First-principles data

According to GGA-PBEsol, the fcc Cu Σ3(112)[11̄0] symmetric tilt GB with Mn solute (solute coverage 1.6 atoms/nm²) (remark: the same calculation in r2SCAN missed its lab check) has a segregation energy from its most stable site in bulk Cu (negative if bound) (most stable site) of -0.09 eV.
According to binary-encounter-Bethe (BEB) theory on Hartree-Fock orbitals with an ωB97M-V threshold, gaseous Ga(iPr)3 (name: triisopropylgallium) (remark: this method missed its lab check) has a peak total electron-impact ionization cross section of 28.0 Å².
According to r²SCAN+rVV10, the etch reaction CuCl(s) + Htfac(g) → Cu(tfac)(g) + HCl(g) (tfac = trifluoroacetylacetonate) of crystalline CuCl in F-43m has an overall reaction energy per atom removed of 2.67 eV.
According to r²SCAN+rVV10, tetragonal HfO₂:Ba,Ta (P42/nmc, 6.25% Ba and 12.5% Ta relative to all cations) (stress-free, Hf₂₆Ta₄Ba₂O₆₄ SQS supercell, one configuration) (remark: the tetragonal cell is distorted, and is tetragonal only on average) has a density of 10.119 g/cm³ and an effective polar phonon frequency of 244 cm-1.